DFT results

| formula | symmetry | case | functional | remark | result |
|---|---|---|---|---|---|
| 4H-SiC (P63mc) with N on 6.25% of the Si sites (3.0×10²¹ cm⁻³) | - | periodic array of neutral dopants, site beside 4 C (quasi-cubic), at the undoped r2SCAN lattice, site symmetry m, no spin-orbit coupling | LAK on r²SCAN geometries | not checked against measurements; another form is close in energy, and other methods may prefer it; one dopant per cell can't show mixed charge states | number of free carriers per dopant in the host's bands 0.00 |
| Sr3Tl5 | Cmcm | r2SCAN structure, axes b < a < c | LAK | - | ballistic conductance per area (across the (001) plane) 0.275 ×10¹⁵ S/m²; ballistic conductance per area (across the (100) plane) 0.221 ×10¹⁵ S/m²; ballistic conductance per area (across the (010) plane) 0.218 ×10¹⁵ S/m²; ballistic conductance per area (across the (110) plane) 0.233 ×10¹⁵ S/m²; ballistic conductance per area (across the (101) plane) 0.249 ×10¹⁵ S/m²; ballistic conductance per area (across the (011) plane) 0.253 ×10¹⁵ S/m² |